DFT results

Compound	System	Functional	max. bond angle F-Ta-S [deg]
gaseous TaF5(SMe2)⁻	doublet, anion of: (dimethyl sulfide)pentafluorotantalum	ωB97X-D3(BJ)	178